{"compound": "InAuZr", "space_group": "#194", "method": "HSE06 hybrid DFT", "density of states within about 0.2 eV of the Fermi level [states/eV per atom]": 0.267}
{"compound": "SnLa₂O", "space_group": "#129", "method": "DFT (PBEsol)", "density of states within about 0.2 eV of the Fermi level [states/eV per atom]": 0.268}
{"compound": "CoRuHfSc", "space_group": "#99", "system": "(110) surface, 4.5 Å thick film", "method": "DFT (PBEsol)", "density of states within about 0.2 eV of the Fermi level [states/eV per atom]": 0.836, "largest spin moment on one atom [μB]": 0.000}
{"compound": "V₂ScB₆", "space_group": "#191", "system": "(101̄0) surface, 4.5 Å thick film", "method": "r2SCAN meta-GGA", "density of states within about 0.2 eV of the Fermi level [states/eV per atom]": 0.537}
{"compound": "AuLa₅", "space_group": "#123", "system": "(110) surface, 7.9 Å thick film", "method": "DFT (PBEsol)", "density of states within about 0.2 eV of the Fermi level [states/eV per atom]": 1.236}
{"compound": "L21 InAu₂Gd", "method": "PBEsol+SOC", "density of states within about 0.2 eV of the Fermi level [states/eV per atom]": 0.482, "largest spin moment on one atom [μB]": 6.752, "largest orbital moment on one atom, in size [μB]": 0.054}
{"compound": "CuAg₄", "space_group": "#123", "system": "(101) surface, 8.4 Å thick film", "method": "DFT (PBEsol)", "density of states within about 0.2 eV of the Fermi level [states/eV per atom]": 0.337}
{"compound": "InPd₈", "system": "thin film exposing the (110) face, ~12 Å slab cut parallel to {100} of the cubic parent structure, with Cu occupying the outermost Pd sites", "method": "r2SCAN meta-GGA", "density of states within about 0.2 eV of the Fermi level [states/eV per atom]": 0.516}
{"compound": "Al₂Fe₂La₂C", "space_group": "#12", "system": "(010) surface, 6.3 Å thick film", "method": "BEEF-vdW", "density of states within about 0.2 eV of the Fermi level [states/eV per atom]": 1.153}
{"compound": "AgAu₂Nb", "space_group": "#123", "system": "(110) surface, 4.1 Å thick film", "method": "rMS-RPBEl", "density of states within about 0.2 eV of the Fermi level [states/eV per atom]": 0.758}
{"compound": "Zn₂CuTi₃", "space_group": "#123", "method": "r2SCAN+D3(BJ)", "density of states within about 0.2 eV of the Fermi level [states/eV per atom]": 1.085}
{"compound": "americium phosphide", "space_group": "#225", "method": "DFT-LDA", "density of states within about 0.2 eV of the Fermi level [states/eV per atom]": 1.649, "mean Fermi velocity [10⁵ m/s]": 1.602, "spin polarisation near the Fermi level [%]": 96.56, "largest spin moment on one atom [μB]": 5.672}
{"compound": "Hf4ZnInC2", "space_group": "P-6m2", "system": "(11-20) surface, 6.5 Å film", "method": "r2SCAN meta-GGA", "density of states within about 0.2 eV of the Fermi level [states/eV per atom]": 0.615}
{"compound": "CrHf₂N₃", "space_group": "#139", "method": "r2SCAN+rVV10", "density of states within about 0.2 eV of the Fermi level [states/eV per atom]": 0.260, "spin polarisation near the Fermi level [%]": 10.16, "largest spin moment on one atom [μB]": 3.116}
{"compound": "ScCoGe", "space_group": "P-62m", "system": "(10-10) surface, 22.0 Å film", "method": "HSE06 hybrid DFT", "density of states within about 0.2 eV of the Fermi level [states/eV per atom]": 0.356}
{"compound": "TaLaSi₃", "space_group": "#194", "system": "(112̄0) surface, 9.3 Å thick film", "method": "optB88-vdW", "density of states within about 0.2 eV of the Fermi level [states/eV per atom]": 0.719}